DFT results

theta-Al$_{2}$O$_{3}$, $\mathrm{N_{O}}$, charge +2, spin 1/2, on the O site with 3 Al at a mean 1.83 Å, about C1 symmetry, nucleus: Al with 3 O at 1.72 to 1.75 Å and 1 N at 1.91 Å, 1.91 Å from the atom with the most spin by PBEsol on HSE06 geometries (remark: the isotropic part lacks core polarization) -> isotropic ²⁷Al hyperfine coupling a -20.9 MHz, axial ²⁷Al hyperfine coupling b (A∥ = a + 2b) 1.32 MHz